Calculated properties

non-crystalline Ge₂₈Te₂₃Se₄₉ (at.%) | r2SCAN+rVV10 (remark: a learned potential made the glass) | gravimetric density: 4.578 g/cm3 | Young's modulus of elasticity: 16.5 GPa | average coordination number: 2.58 | mean nearest-neighbour bond distance: 2.465 Å | formation energy per atom (E_form): -0.116 eV/atom